an unsupported 6-cation-layer (010) slab cleaved from ferroelectric o-HfO2 (Pca21) (polarization along c, NH3 adsorbed on both sides, 2 per side per 26 Å² surface cell) was studied in HSE06 on r²SCAN+rVV10 geometries (remark: not checked against measurements), where its surface energy (mean of both faces, relative to the crystal and free NH3 at 0 K) equals 0.6 J/m2 and its energy relative to the bulk monoclinic (P21/c) phase and free NH3 at 0 K equals 239.7 meV per cation.